| Crystal | Symmetry | System | Theory | Result |
|---|---|---|---|---|
| In4AlN5 | I4/mmm | - | revPBE | formation energy 0.11 eV/atom |
| rock-salt InN | Fm-3m | on the lattice of HfN | DFT (LDA) | shear modulus (Hill average) 154.9 GPa; Young's modulus (Hill average) 397.2 GPa; elastic constant C11 525.7 GPa; elastic constant C12 192.6 GPa; elastic constant C44 147.6 GPa |
| CoAgAl | P3m1 | - | DFT-r2SCAN | volume 14.4 Å³/atom |
| HfZr2N3 | P-3m1 | - | DFT-PBE | formation energy -1.75 eV/atom |